DFT results

formula, space group, system, method, remark, result, lab value
WMoO4, -, sheet, DFT-PBEsol, -, directional harmonic mean hole mass ⟨1/mh*⟩⁻¹ 0.751 m_0, -
Ru2Ni, P-3m1, -, vdW-DF-C09, doubtful: it includes the strain energy of another functional's geometry, heat of formation 0.15 eV atom⁻¹, -
WTeMoO₉, "P-3m1, no. 164", "P-3m1 ordered phase, 0% dissimilar pairs", DFT-PBEsol, -, configurational energy (P3m1 ordering taken as zero) -0.658 meV/atom, -
ordered Nb₀.₅Ta₀.₅Si, "Amm2, no. 38", -, r2SCAN+rVV10, -, density of electronic states g(E) within roughly 0.2 eV on either side of the Fermi level 0.353 states/eV per atom; average band velocity magnitude at EF 7.317 10⁵ m/s, -
NiAl, R-3m, +1.6% biaxial strain in the (0001) plane, DFT-r2SCAN, -, calculated electronic band gap 0.00 eV, "unstrained NiAl (CsCl structure, Pm-3m): band gap 0 eV (metallic, no gap)"
ordered Mg₀.₅Zn₀.₅Te, "R3m, no. 160", -, PET-OMAD-S (machine-learned potential), -, C44 12.97 GPa, -
V₄C, "Pm-3m, no. 221", -, LAK, -, calculated electronic band gap 0.00 eV, -
AlFe₃O₆, "R3, no. 146", [0001] axis strained uniaxially by -1.6%, rigid-ion Morse (force field), -, strain energy 2.113 meV/atom; uniaxial normal stress (compression negative) -4.588 GPa, -
SnInZnNi, "P3m1, no. 156", -, DFT-PBE, -, heat of formation -0.11 eV atom⁻¹, -
Zn₂AuMn₃, "Cmmm, no. 65", -, DFT-PBEsol, -, a 3.843 Å; lattice constant b 11.58 Å; lattice parameter c 3.730 Å; ρ 9.851 g/cm3; average nearest-neighbor distance 2.652 Å; minimum first-shell coordination distance d_min of Au 2.678 Å, -
Cs2VF5, Cmcm, -, PBE+U, -, heat of formation -3.13 eV atom⁻¹, -
Al₂CoTi, "P4/mmm, no. 123", -, MACE-MPA-0 (machine-learned potential), -, heat of formation -0.49 eV atom⁻¹, -
ordered NbSe₁.₅S₀.₅, -, two-dimensional structure, revPBE, doubtful: it includes the strain energy of another functional's geometry, heat of formation -0.88 eV atom⁻¹, -
NbN, "P6₃mc, no. 186", -, DFT-PBE, -, density of electronic states g(E) within roughly 0.2 eV on either side of the Fermi level 0.294 states/eV per atom; average band velocity magnitude at EF 3.217 10⁵ m/s; ΔE relative to the B1 phase 211.9 meV/atom, -
MnMgRbF₆, "Imma, no. 74", -, PBE+U, -, largest local magnetic moment (spin contribution) 3.810 Bohr magnetons, -
NaCl-type HfC, -, under biaxial strain of -2% in the (001) plane, DFT-PBE, -, ρ 12.98 g/cm3; average nearest-neighbor distance 2.280 Å; minimum first-shell coordination distance d_min of C 2.280 Å; d_max from C to its first coordination shell 2.346 Å; out-of-plane strain ε⊥ for the (001) orientation 0.837 %, "unstrained HfC (face-centred cubic, Fm-3m): density 12.7 g/cm³ (theoretical density)"